DFT results

Q: What does r²SCAN+rVV10 give for Ba6N3ClF2 (space group P-3m1)?
A: The CBM effective mass is 0.65 m_e.